formula	symmetry	case	method	result
ordered Sn₀.₅Ge₀.₂₅Si₀.₂₅	No. 115	-	vdW-DF2	lowest optical phonon frequency at Γ (imaginary shown as negative) 54.40 cm⁻¹
CaPtZnGa	R3m	-	PET-OMAD-S (machine-learned potential)	lowest optical phonon frequency at Γ (imaginary shown as negative) 85.43 cm⁻¹
MnFe₆Pd	No. 123	-	MACE-MPA-0 (machine-learned potential)	lowest optical phonon frequency at Γ (imaginary shown as negative) 113.9 cm⁻¹
TaCoNi2Al2	Amm2	-	EAM (force field)	lowest optical phonon frequency at Γ (imaginary shown as negative) -83.41 cm⁻¹
MnVAsSb	P3m1	-	PET-OMat-S (machine-learned potential)	lowest optical phonon frequency at Γ (imaginary shown as negative) 145.9 cm⁻¹
ordered Ga₀.₇₅Al₀.₂₅P₀.₇₅Sb₀.₂₅	No. 38	-	PBE	lowest optical phonon frequency at Γ (imaginary shown as negative) 56.66 cm⁻¹
PbSe	-	sheet, -1% uniaxial strain in its plane, at right angles to a shortest lattice vector	GFN1-xTB (tight binding)	lowest optical phonon frequency at Γ (imaginary shown as negative) 42.69 cm⁻¹
L12 Pt₃Sn	-	-	r2SCAN	lowest optical phonon frequency at Γ (imaginary shown as negative) 86.98 cm⁻¹
L10 NiZn	No. 123	-	PBE	lowest optical phonon frequency at Γ (imaginary shown as negative) 206.2 cm⁻¹
L10 NiFe	-	uniaxially strained by +1.5% along [001]	CHGNet 0.3.0 (machine-learned potential)	lowest optical phonon frequency at Γ (imaginary shown as negative) 132.2 cm⁻¹
Ti₅C₂N₃	No. 12	-	GFN1-xTB (tight binding)	lowest optical phonon frequency at Γ (imaginary shown as negative) 187.5 cm⁻¹
cesium calcium hydride (CsCaH₃)	No. 221	under biaxial strain of +1% in the (111) plane	LDA	lowest optical phonon frequency at Γ (imaginary shown as negative) 114.0 cm⁻¹; mean high-frequency relative permittivity 3.804; polarization-averaged long-wavelength refractive index 1.950; double refraction (ne − no) 0.002
rutile FeF2	P42/mnm	-	PBE	lowest optical phonon frequency at Γ (imaginary shown as negative) 83.95 cm⁻¹
YZrCl₂	-	two-dimensional (2D) nanosheet, biaxially strained in plane by +3.6%	PBE	lowest optical phonon frequency at Γ (imaginary shown as negative) 74.69 cm⁻¹
NbMo₃	No. 65	-	SevenNet-l3i5 (machine-learned potential)	lowest optical phonon frequency at Γ (imaginary shown as negative) 73.13 cm⁻¹
NiCuAl₂	No. 123	under biaxial strain of +4.5% in the (001) plane	PBE	lowest optical phonon frequency at Γ (imaginary shown as negative) 133.7 cm⁻¹
La₂SSe₂	No. 187	-	PET-OMat-S+D3(BJ) (machine-learned potential)	lowest optical phonon frequency at Γ (imaginary shown as negative) -58.48 cm⁻¹
TaSbO₅	No. 107	-	PET-MAD-S 1.6+D3(BJ) (machine-learned potential)	lowest optical phonon frequency at Γ (imaginary shown as negative) -159.9 cm⁻¹
InBNP	No. 187	-	LDA	lowest optical phonon frequency at Γ (imaginary shown as negative) -104.4 cm⁻¹
InTe	R3m	-	SevenNet-l3i5+D3(BJ) (machine-learned potential)	lowest optical phonon frequency at Γ (imaginary shown as negative) 28.24 cm⁻¹
CrMoO6	P4mm	-	PET-MAD-S 1.6 (machine-learned potential)	lowest optical phonon frequency at Γ (imaginary shown as negative) -248.0 cm⁻¹
PbBi₂TiO₆	No. 146	under biaxial strain of +1% in the (0001) plane	PBEsol	lowest optical phonon frequency at Γ (imaginary shown as negative) 77.91 cm⁻¹; mean high-frequency relative permittivity 7.686; polarization-averaged long-wavelength refractive index 2.772; double refraction (ne − no) -0.237
RbZn₄As₃	No. 123	-	PET-OMat-S (machine-learned potential)	lowest optical phonon frequency at Γ (imaginary shown as negative) 41.24 cm⁻¹
Pb2SSe	R-3m	-	PBE	lowest optical phonon frequency at Γ (imaginary shown as negative) 33.27 cm⁻¹